DFT results

formula & symmetry & case & method & remark & result & experiment \\
\hline
TiMo3Ga2C2 & P3m1 & - & r2SCAN meta-GGA & - & E_f -0.4 eV/atom & - \\
Fe2NiGa inverse Heusler alloy & - & - & DFT (PBEsol) & - & lowest optical-branch frequency at the BZ center (negative for an imaginary mode) 214.2 1/cm & - \\
FrAu3S2 & C2/m, #12 & - & DFT (PBEsol) & - & largest normal-mode wavenumber at the simulation cell's Brillouin-zone center 340.2 1/cm & - \\
TiTaC & P21/m & - & r2SCAN meta-GGA & - & volume per atom 13 Å3/atom & - \\
YNi4Ga & Cmmm & on the lattice of YNi4Si & rSCAN & - & density of electronic states g(E) within roughly 0.2 eV on either side of the Fermi level 0.491 states/eV per atom & - \\
BaRh2GeP & I4mm, #107 & - & DFT (PBEsol) & - & E_f -0.9 eV/atom & - \\
Sc6Sn2C & Fm-3m, #225 & - & DFT (PBEsol) & - & density of electronic states g(E) within roughly 0.2 eV on either side of the Fermi level 1.014 states/eV per atom; shear modulus (VRH average) 50.49 GPa; VRH Young's modulus 125.7 GPa; elastic stiffness c11 130.3 GPa; elastic stiffness c12 57.73 GPa; elastic stiffness c44 62.98 GPa & - \\
GeTiO4 & Pmmm & - & CAM-B3LYP & - & computed energy gap 6.3 eV & - \\
GeSi6C & R3m, #160 & at p = 15 GPa & r2SCAN meta-GGA & - & a 3.555 Å; cell length c 35.40 Å; density 3.254 g/cm3; ⟨dNN⟩ 2.119 Å; shortest Ge–neighbor distance in the first coordination shell 2.128 Å; first-shell Ge bond distance (max.) 2.308 Å & - \\
TiCuSi2 & P4/nmm, #129 & - & BLYP & - & computed energy gap 0.0 eV & - \\
Tl2PdHgCl6 & C2/m, #12 & +4.5% [001]/[010] shear strain & HSE06 hybrid DFT & - & computed energy gap 2.8 eV & - \\
CaRu2GeAs & I4mm, #107 & +1% equibiaxial strain in (100) & PET-OMat-S (machine-learned potential) & - & volume per atom 19 Å3/atom & - \\
Mg2SeS & P4/nmm, #129 & superlattice period 2 + 2 & PET-OMat-S (machine-learned potential) & - & volume per atom 19 Å3/atom & - \\
Li4TiSnN4 & C2/m & - & HSE06 hybrid DFT & - & computed energy gap 2.5 eV & - \\
NbSe & P-6m2 & - & r2SCAN meta-GGA & - & volume per atom 18 Å3/atom & - \\
LiTaF6 & C2/m & - & r2SCAN meta-GGA & doubtful & hole effective mass (harmonic mean over directions) 3.960 m0 & - \\
zinc metasilicate (ZnSiO3) & Amm2, #38 & - & MACE-MPA-0 (machine-learned potential) & - & E_f -2.3 eV/atom & ZnSiO3 (phase not stated): formation enthalpy -1262 kJ/mol, or -2.616 eV/atom \\
CaPb2WO6 & C2/m, #12 & - & HSE06 hybrid DFT & - & largest normal-mode wavenumber at the simulation cell's Brillouin-zone center 823.2 1/cm & - \\
Sn2PtS4Se2 & P3m1, #156 & - & TASK & - & computed energy gap 0.9 eV & - \\
RbBaSrO6Cl & R3m, #160 & - & DFT (PBEsol) & doubtful & hole effective mass (harmonic mean over directions) 2.586 m0 & - \\
CaAg2Sn & P4/mmm, #123 & - & DFT (PBEsol) & - & volume per atom 21 Å3/atom & - \\
LuAl & Pm-3m & - & r2SCAN meta-GGA & - & a 3.493 Å; density 7.872 g/cm3; ⟨dNN⟩ 3.025 Å; shortest Al–neighbor distance in the first coordination shell 3.025 Å; first-shell Al bond distance (max.) 3.025 Å & - \\
scandium(III) selenide (Sc2Se3) & R-3c, #167 & - & r2SCAN meta-GGA & - & E_f -1.9 eV/atom & - \\
BeMg3S2Se2 & R3m & - & r2SCAN meta-GGA & - & lowest optical-branch frequency at the BZ center (negative for an imaginary mode) 45.93 1/cm; mean clamped-ion dielectric constant 4.311; long-wavelength refractive index n∞ averaged over polarisation directions 2.076; double refraction (ne − no) -0.029 & - \\
NaAg2InCl6 & R3, #146 & - & DFT (PBEsol) & - & computed energy gap 1.6 eV & - \\
PtMn & Pm-3m, #221 & - & r2SCAN meta-GGA & not the ground state & density of electronic states g(E) within roughly 0.2 eV on either side of the Fermi level 0.443 states/eV per atom; average Fermi velocity 7.418 10⁵ m/s; electron spin polarization in an energy window around EF -31.72 %; largest atomic spin magnetic moment 4.183 μB & PtMn (P4/mmm): ordered moment 4.3 μB (for Mn, atomically ordered) \\
TiNiSi2 & Pmn21 & - & MS-PBEl & - & computed energy gap 0.0 eV & - \\
cinnabar cadmium telluride & P3121, #152 & +2.4% equibiaxial strain in (10-10) & PET-MAD-S 1.6 (machine-learned potential) & - & strain energy 7.601 meV per atom; mean biaxial stress (tension positive) 1.576 GPa & - \\
cesium tetrabromopalladate(II) (Cs2PdBr4) & I4/mmm, #139 & - & SCAN & - & volume per atom 42 Å3/atom & - \\
Mg4Zn2S4TeSe & Cm, #8 & - & DFT (PBEsol) & - & lowest optical-branch frequency at the BZ center (negative for an imaginary mode) 56.99 1/cm & - \\
Ni2Ga2Al & P-3m1 & - & r2SCAN meta-GGA & - & lowest optical-branch frequency at the BZ center (negative for an imaginary mode) 150.8 1/cm & - \\
CoNi2Cu3Sn6 & R-3, #148 & - & r2SCAN meta-GGA & - & volume per atom 18 Å3/atom & - \\